Computed values

Within r2SCAN, SrMgPt$_2$Ge$_2$ (P$\bar{3}$m1, #164) is found to have a second-order elastic constant C$_{11}$ of 181 GPa, a second-order elastic constant C$_{12}$ of 90.4 GPa, a second-order elastic constant C$_{13}$ of 48.7 GPa, a second-order elastic constant C$_{33}$ of 114 GPa, a second-order elastic constant C$_{44}$ of 29.1 GPa and a second-order elastic constant C$_{14}$ of 9.2 GPa.
Within r2SCAN, BaRuV2O8 (C2/m) is found to have a second-order elastic constant C$_{11}$ of 68.1 GPa, a second-order elastic constant C$_{12}$ of 41.3 GPa, a second-order elastic constant C$_{13}$ of 24.4 GPa, a second-order elastic constant C$_{22}$ of 158 GPa, a second-order elastic constant C$_{23}$ of 61.2 GPa and a second-order elastic constant C$_{33}$ of 108 GPa.
Ti3NiPt2GaAl2 (Amm2) was studied in r2SCAN, where its second-order elastic constant C$_{44}$ equals 86.4 GPa, its second-order elastic constant C$_{55}$ equals 95.9 GPa and its second-order elastic constant C$_{66}$ equals 94.8 GPa.
Within r2SCAN+U, brownmillerite-type Ca$_2$MnFeO$_5$ is found to have a second-order elastic constant C$_{44}$ of 69.8 GPa, a second-order elastic constant C$_{55}$ of 61.3 GPa and a second-order elastic constant C$_{66}$ of 69.7 GPa.